DFT results

HSE06-D3//r²SCAN+rVV10 run on trisilylamine adsorbed on GaN(0001), with NH2 on three in four of the top Ga atoms and NH3 on the rest, not dissociated, surface concentration 0.95E14 cm-2 (remark: not checked against measurements; the slab has an unscreened polarization field) finished: adsorption energy (negative if bound) = -0.61 eV
r²SCAN+rVV10 run on WF₆/fluorinated hexagonal La₂O₃(0001), 15.0 nm⁻² F, not dissociated, surface concentration 0.83E14 cm-2 (remark: not checked against measurements; one of several forms of this termination; the surface is metastable, as it has a lower form) finished: adsorption energy (negative if bound) = -0.76 eV
optB88-vdW//rev-vdW-DF2 run on Si₂H₆* on TaSi₂(10-12) (Si-terminated) with 15.7 F per nm² pre-adsorbed, supercell area of 1.53 nm² (remark: the same calculation in rev-vdW-DF2 missed its lab check on clean surfaces; the surface itself rearranges; the layer rearranges into a lower form than its reference; it may split as it lands; the layer has a lower arrangement that the search missed; the search may have missed a lower arrangement of the layer; may include a further rebuilding of the surface) finished: adsorption energy E_ads (negative = bound) = -0.54 eV
rev-vdW-DF2//r²SCAN+rVV10 run on N2O adsorbed on chlorinated rutile TiO2(110), with 2.6 terminal Cl and 2.6 bridging Cl per nm², coverage 0.87 per nm², intact (remark: not checked against measurements; depends on the slab's thickness) finished: adsorption energy (negative if bound) = -0.49 eV